Simulation summary

r2SCAN predicts that iridium on the copper site (IrCu) in cuprite (Cu<sub>2</sub>O) has a shortest Ir–O bond length, q = +2 of 1.97 Å, an off-center displacement of Ir (charge state +2) of 0.01 Å, a shortest Ir–O bond length, q = 0 of 2.02 Å, an off-center displacement of Ir (charge state 0) of 0.00 Å, a shortest Ir–O bond length, q = -1 of 2.07 Å and an off-center displacement of Ir (charge state -1) of 0.01 Å.